Q: What does scalar-relativistic r2SCAN give for the H + Fe system (two neutral atoms in free space) (lowest electronic state found, head-on collision, by centre-of-mass energy) (remark: not checked against measurements)?
A: The turning-point distance for a collision energy of 1000 eV is 0.1526 Å and the turning-point distance for a collision energy of 3000 eV is 0.0750 Å.

Q: What does PBEsol ΔSCF on r2SCAN+rVV10 geometries give for a surface Si atom (bonded to 2 Si and 4 Ti, and to Mo of the adsorbate; 0.1 Å below the adsorbate-free surface's top heavy atom; one of 2 alike) beside reacted MoF6 (split into F4Mo (on Si and Ti) and 2 × F (on Ti)) on pristine C54 TiSi2(001) (coverage 0.64 per nm²) (remark: its lab check passed, but had no case like this; the thin slab distorts; the surface is metastable, as it has a lower form; other products may be lower)?
A: The Si 2p3/2 core-level binding energy (CLBE, Fermi-level reference, aligned to one measured peak) is 99.30 eV and the Si 2p3/2 chemical shift referenced to the substrate's own Si 2p3/2 line is 0.15 eV.

Q: What does r2SCAN-D4//ωB97X-D3(BJ) give for the gas-phase dissociative electron attachment e⁻ + GeMeF → GeMe⁻ + F (remark: not checked against measurements)?
A: The minimum energy thermochemically required for the reaction at 0 K is 4.47 eV.

Task: estimate the HISS result for oxygen interstitial defect in amorphous In-Ga-Zn oxide of metal composition In:Ga:Zn = 1:1:4 (at a site where it rests at charge 0 as a peroxide ion, with O bonded to Zn at 1.94 Å, Zn at 1.94 Å, In at 2.54 Å, and O bonded to In at 2.12 Å, Zn at 2.21 Å) (remark: a learned potential made the glass; not checked against measurements, and a related check on crystals missed; a single hole may be bound too weakly; one site in one model; a lower form of another sort isn't counted).
Answer: charge-state transition level (0/-) under the CBM 0.96 eV, charge-state transition level (-/2-) under the CBM 1.80 eV, charge-state transition level (0/-) referenced to the VBM 2.26 eV and charge-state transition level (-/2-) referenced to the VBM 1.41 eV

Q: What does B2GP-PLYP-D3(BJ)//ωB97X-D3(BJ) give for the gas-phase dissociative electron attachment e⁻ + RhCp(C2H4) → Rh(C2H4) + Cp⁻ (remark: not checked against measurements)?
A: The minimum energy thermochemically required for the reaction at 0 K is 1.66 eV.

Q: What does r2SCAN+rVV10 give for 3-layer H-MoTe2 with AbA BaB AbA stacking (sites lettered from the bottom, anions in capitals) (remark: not checked against measurements)?
A: The proportion of the conduction-band-edge state localised in layer 2 from the bottom is 50 % and the proportion of the conduction-band-edge state localised in layer 3 from the bottom is 25 %.

Q: What does r2SCAN+rVV10 with HSE06 band edges give for an In_{Mo} center in rhombohedral molybdenum disulphide (remark: this method missed its lab check on levels)?
A: The zero-phonon line for electron capture in charge state 0 is 0.95 eV, the relaxation energy for electron capture in charge state 0 is 0.05 eV and the free-to-bound emission linewidth at 300 K (electron capture in charge state 0) is 0.12 eV.

Q: What does PBE0-D3(BJ)//ωB97X-D3(BJ) give for the gas-phase dissociative electron attachment e⁻ + Ru(allyl)2(CO)2 → Ru(allyl)(CO)2 + allyl⁻ (remark: not checked against measurements)?
A: The minimum energy thermochemically required for the reaction at 0 K is 1.88 eV.

Task: estimate the DFT-r2SCAN result for the Ga_{Hf}–Si_{Hf} complex in ordered Hf0.5Zr0.5O2 (Pc) (polar orthorhombic phase, Hf and Zr in alternate (001) planes, charge -1) (remark: such values missed their lab check).
Answer: O 1s EB(defective) − EB(pristine) in the initial-state picture for an atom 0.8 Å from the defect centre 0.47 eV, O 1s EB(defective) − EB(pristine) in the initial-state picture for an atom 2.0 Å from the defect centre 0.51 eV, O 1s EB(defective) − EB(pristine) in the initial-state picture for an atom 2.3 Å from the defect centre -0.15 eV, O 1s EB(defective) − EB(pristine) in the initial-state picture for an atom 2.4 Å from the defect centre -0.16 eV, O 1s EB(defective) − EB(pristine) in the initial-state picture for an atom 2.6 Å from the defect centre 0.42 eV and O 1s EB(defective) − EB(pristine) in the initial-state picture for an atom 2.7 Å from the defect centre -0.63 eV

Task: estimate the r2SCAN on r2SCAN+rVV10 geometries result for a C atom (in C3H8AlO2; bonded to H, O and 2 C) of the adsorbed product of the step O-AlMe(OiPr)* + H2O → O-Al(OH)(OiPr)* + CH4 (earlier: AlMe2(OiPr) monomer binds at O-H and loses Me as CH4) on OH-terminated amorphous InGaZnO4 (6.9 OH nm⁻²) (coverage 0.86 per nm²) (remark: one small patch, and a learned potential made the glass; the surface is metastable, as it has a lower form; the product may have lower forms).
Answer: net Bader charge of the carbon atom in the ground state 0.53 e, Bader charge on C in the core-hole state, including the charge of the hole -0.58 e and number of electrons gained by the adsorbate on core-hole formation from Bader analysis, which overestimates the charge transfer 0.15

Task: estimate the DFT-r2SCAN result for a Zn atom (bonded to 4 O; 3.47 Å from the defect) at interstitial H (charge -1; as H on metal; nearest metals Zn at 1.6 Å, Zn at 1.7 Å, Ga at 2.8 Å, Zn at 3.3 Å and Ga at 3.3 Å) in amorphous In-Ga-Zn-O (In:Ga:Zn = 2:1:2) (remark: not checked against measurements; a learned potential made the glass; usually not the lowest form at this charge; without the cell's charged background, about 0.2 eV higher per unit of positive charge; with the core hole its sign may differ).
Answer: Zn 1s BE shift (initial state only) vs. mean Zn BE of the defect-free film 0.03 eV and Zn 1s binding energy shift in the initial-state approximation, relative to the same atom without the defect 0.08 eV

Task: estimate the transition-state theory on ωB97M-V//r2SCAN+rVV10 result for the reaction O-H* + Zr(NMe2)4 → O-Zr(NMe2)3* + HNMe2 (Zr(NMe2)4 = tetrakis(dimethylamido)zirconium) on amorphous HfO2 surface with an OH density of 6.7 nm⁻² (1.19 nm² cell, gas at 10 Pa) (remark: r2SCAN+rVV10 missed its lab check on sticking probabilities; an upper limit; no saddle was found; one patch of a glass that a learned potential made; with estimated vibrations).
Answer: log10 of the net turnover frequency in s⁻¹ at 150 °C, neglecting competing reactions 4.2, log10 of the net turnover frequency in s⁻¹ at 250 °C, neglecting competing reactions 4.1, log10 of the net turnover frequency in s⁻¹ at 350 °C, neglecting competing reactions 4.1 and log10 of the net turnover frequency in s⁻¹ at 450 °C, neglecting competing reactions 4.0

Task: estimate the HISS result for an O vacancy holding two H in amorphous In-Ga-Zn oxide (In:Ga:Zn = 3:1:2) (remark: a learned potential made the glass; not checked against measurements).
Answer: spread (1σ) over sites in the reaction energy per H of H2 gas filling the vacancy, with charge 0 empty and 0 filled and the Fermi energy at the CBM 0.32 eV and spread (1σ) over sites in the reaction energy per H of H2 gas filling the vacancy, with charge +2 empty and 0 filled and the Fermi energy at the CBM 0.28 eV

Q: What does rev-vdW-DF2 give for the band of the antisymmetric deformation of CH3 bonded to Si (6 modes per cell) at the reacting site after the step N-H* + SiMe3(NMe2) → N-SiMe3* + HNMe2 on dimerized Si(100)-(2×1) slab with one Si–NH2 and one Si–H bond per dimer (all Si–NH2 on the same side of the row) (1.2 nm² cell) (remark: not checked against measurements; the product may have lower forms)?
A: The IIR per cell (E ⊥ surface) is 8.4 km/mol.

Q: What does DFT (LDA) give for layered hexagonal (held flat) GaN with Sc on 25% of the cation sites (clamped to the wurtzite phase's (0001) plane at -3% biaxial strain, one quasi-random Ga36Sc12N48 cell) (remark: not checked against measurements)?
A: The energy relative to the wurtzite film is 560.3 meV per formula unit.

Task: estimate the rev-vdW-DF2 result for CHOH adsorbed on Si-terminated ZrSi2(021) (axes c < a < b).
Answer: minimum adsorbate–surface C–Si distance 1.82 Å, minimum adsorbate–surface C–Zr distance 2.38 Å, minimum adsorbate–surface O–Zr distance 2.42 Å, d(C–H) in the adsorbate 1.09 Å, d(C–O) in the adsorbate 1.41 Å and d(O–H) in the adsorbate 0.99 Å